Formula  Symmetry  Case  Functional  Remark  Result
Li<sub>3</sub>AcSb<sub>2</sub>  P-3m1, trigonal  at the lattice parameters of Li<sub>3</sub>AcBi<sub>2</sub>  SevenNet-l3i5 (machine-learned potential)  -  shear modulus (Hill average) 13.39 GPa; Young's modulus (Hill average) 34.74 GPa; elastic constant C11 48.78 GPa; elastic constant C12 16.84 GPa; elastic constant C13 18.28 GPa; elastic constant C33 52.82 GPa
MnCoAl  I4mm, tetragonal  -  GGA-PBEsol  without LO-TO splitting  highest zone-center phonon 357 cm⁻¹